Computed values

PBE0@PBE gives LiNaO in P4/nmm, tetragonal a theoretical smallest direct gap of 5.731 eV.
DFT-PBEsol predicts that Ga3Al5N3As5 in Cm, monoclinic has a formation energy of -0.4 eV per atom.
DFT-PBE predicts that TiNbInC in P63mc has a volume of 15 Å³ per atom.
BLYP gives TiMo3N2 in Imm2, orthorhombic a theoretical band gap of 0.0 eV.